| Crystal | Space group | System | Functional | Remark | E_form [eV] |
|---|---|---|---|---|---|
| CuFeMn2O6 | R3 | neutral oxygen monovacancy (3-fold site), pure-element reservoirs, 40-atom supercell | r²SCAN | doubtful: it includes the strain energy of another functional's geometry | 3.7 |
| C15 ZrMo2 | Fd-3m | neutral molybdenum on the zirconium site, Zr-rich case, periodic cell with 24 atoms | PBE | - | 1.8 |
| ZrCu5 | F-43m | neutral copper monovacancy (16-fold site), Zr-rich case, periodic cell with 24 atoms | PET-OMAD-S (machine-learned potential) | - | 1.6 |
| KCdCl3 | Pm-3m | neutral Cd vacancy, 40-atom cell, from the pure elements | PET-OMAD-S (machine-learned potential) | - | 3.7 |
| GaAlP2 | P-4m2 | neutral gallium on the phosphorus site, pure-element reservoirs, 32-atom supercell | PBEsol | - | 3.2 |
| Na2Li4CdCl8 | I4/mmm | neutral cadmium on the sodium site, pure-element reservoirs, 30-atom supercell | SevenNet-0 (machine-learned potential) | - | 1.9 |
| LuCoMnSi2 | I-4m2 | neutral cobalt on the lutetium site, pure-element reservoirs, 25-atom supercell | PBE | doubtful | 3.7 |
| Al2CO | P-6m2 | neutral O vacancy, 32-atom cell, from the pure elements | SevenNet-0 (machine-learned potential) | - | 4.8 |
| SnGeSb2Te5 | Cm | neutral lithium interstitial defect, pure-element reservoirs, 36-atom supercell | PBE | doubtful: it includes the strain energy of another functional's geometry | -1.6 |
| orthorhombic PdSe2 | Pbca | neutral selenium monovacancy, Pd-rich case, periodic cell with 24 atoms | PET-OMat-S (machine-learned potential) | doubtful: it includes the strain energy of another functional's geometry | 0.7 |
| Ni | R-3m | neutral hydrogen interstitial defect, in-plane strain: +1.6% biaxial, plane: (111), cell size: 27 atoms, μi = μi(pure element) | PET-OMat-S (machine-learned potential) | - | 0.0 |
| HgBa2CuO4 | P4/mmm | neutral oxygen monovacancy (6-fold site), pure-element reservoirs, 32-atom supercell | PBEsol | - | 2.5 |